Simulation summary

| Compound | Space group | System | Method | Remark | net spin moment [μ_B/atom] |
|---|---|---|---|---|---|
| Co2MoTa4W | P4/mmm | SL with (m, n) = (1, 1) | GGA-PBE | - | 0.25 |
| MoRu2Co | P-6m2 | - | revPBE | - | 0.43 |
| NiPd | P-6m2 | 1 + 1 superlattice | GGA-PBEsol | doubtful | 0.54 |
| MnNiSTe | P3m1 | - | HSE03 | doubtful | 0.75 |